At the RPBE + a Boltzmann size-effect model level, B19 AuCd (Pmma) (grain-boundary-free, perfectly rough surfaces (p = 0), orientationally averaged) (remark: not checked against measurements; its bulk resistivity comes from a calculation that missed its lab check) shows a square-wire resistivity at 295 K (5 nm wide) of 29.4 μΩ cm, a square-wire resistivity at 295 K (10 nm wide) of 19.8 μΩ cm, a square-wire resistivity at 295 K (20 nm wide) of 14.9 μΩ cm and a square-wire resistivity at 295 K (50 nm wide) of 12.2 μΩ cm.
At the r²SCAN + a Boltzmann size-effect model level, Al (single-crystalline, (110) top surface, in-plane current with I ⟂ [1-10], specularity parameter p = 0 at all surfaces) (remark: not checked against measurements) shows a square-wire resistivity at 295 K (5 nm wide) of 12.4 μΩ cm, a square-wire resistivity at 295 K (10 nm wide) of 7.60 μΩ cm and a square-wire resistivity at 295 K (20 nm wide) of 5.00 μΩ cm.